Computed values

Q: What does r²SCAN give for NaMn4O8 [F-43m]?
A: The density is 4.43 g/cm³, the cohesive energy is 4.78 eV/atom and the states at Fermi level is 0.24 per eV per atom.

Task: estimate the r²SCAN result for hexagonal KZnAs [#187].
Answer: density 3.77 g/cm³, energy above competing phases 9 meV/atom and cohesive energy 2.33 eV/atom

Task: estimate the r²SCAN result for monoclinic ordered In₀.₅Ga₀.₅Te [#8].
Answer: density 5.27 g/cm³

Task: estimate the PBE result for tetragonal Zr₂Sb [#139].
Answer: density 7.40 g/cm³, cohesive energy 5.68 eV/atom and states at Fermi level 0.82 per eV per atom